{"formula": "La4Tl3", "sg": "R-3", "xc": "DFT-PBEsol", "lowest zone-center optical phonon frequency (negative if imaginary) [1/cm]": -58.92}
{"formula": "orthorhombic TiNb3Ga4", "sg": "Pmm2", "xc": "PET-OMat-S (machine-learned potential)", "lowest zone-center optical phonon frequency (negative if imaginary) [1/cm]": 51.40}
{"formula": "triclinic C20H14N2O8", "sg": "P-1", "case": "2 GPa", "xc": "SevenNet-l3i5+D3(BJ) (machine-learned potential)", "remark": "doubtful: it relaxed to a cell whose proportions differ from the given one's by over 8%", "lowest zone-center optical phonon frequency (negative if imaginary) [1/cm]": 60.65}
{"formula": "tetragonal Co4Cu3", "sg": "I4/mmm", "xc": "DFT-PBEsol", "lowest zone-center optical phonon frequency (negative if imaginary) [1/cm]": 90.87}